First-principles data

As measured, NaCrS2 (R-3m) has a density of 3.3 g/cm³ (caswellsilverite, calculated from cell, X-ray). When O3-type NaCrS<sub>2</sub> is calculated with r2SCAN meta-GGA, the density ρ is 3.23 g/cm³, the decomposition energy ΔE<sub>d</sub> (compound minus competing phases) is -106 meV per atom and the energy of cohesion is 3.89 eV/atom. When Li<sub>2</sub>ZnIn<sub>2</sub>S<sub>5</sub> in P-1 is calculated with r2SCAN meta-GGA, the density ρ is 4.28 g/cm³, the decomposition energy ΔE<sub>d</sub> (compound minus competing phases) is 109 meV per atom and the energy of cohesion is 3.41 eV/atom. We ran HSE06 hybrid DFT on Nd<sub>3</sub>GaO<sub>6</sub> in Cmc2<sub>1</sub> and found that its density ρ is 6.67 g/cm³. We ran r2SCAN+rVV10 on TlAg2EuTe4 in P4mm and found that its density ρ is 7.86 g/cm³, its decomposition energy ΔE<sub>d</sub> (compound minus competing phases) is -16 meV per atom, its energy of cohesion is 3.27 eV/atom and its total DOS at the Fermi energy is 0.56 per eV per atom.